Simulation summary

r2SCAN meta-GGA gives a Ga atom (bonded to 4 O; 3.20 Å from the defect) at an O vacancy (charge 0; the missing O was bonded to 2 Ga and 1 Zn; nearest metals Ga at 1.5 Å, Ga at 1.6 Å, Zn at 2.4 Å, Zn at 3.1 Å and Ga at 3.2 Å) in amorphous oxide of Ga and Zn in the atomic ratio 2:1 (remark: not checked against measurements; a learned potential made the glass; with the core hole its sign may differ) a Ga 1s XPS binding energy shift (initial-state approximation) referenced to the mean of all Ga sites in the defect-free film of 0.33 eV and a defect-induced initial-state shift in the Ga 1s binding energy of the same atom of -0.03 eV. r2SCAN meta-GGA gives a Ga atom (bonded to 4 O; 2.83 Å from the defect) at interstitial H (charge -1; as a hydroxyl; nearest metals Ga at 2.6 Å, Ga at 2.7 Å, Ga at 2.8 Å, Ga at 2.9 Å and Ga at 3.0 Å) in amorphous oxide of In and Ga in the atomic ratio 1:5 (remark: not checked against measurements; a learned potential made the glass; metals trap two of the electrons, and in HSE06 such forms are almost never as stable as charge +1; includes a lasting rearrangement of the glass; without the cell's charged background, about 0.2 eV higher per unit of positive charge; with the core hole its sign may differ) a Ga 1s XPS binding energy shift (initial-state approximation) referenced to the mean of all Ga sites in the defect-free film of 0.27 eV and a defect-induced initial-state shift in the Ga 1s binding energy of the same atom of 0.38 eV.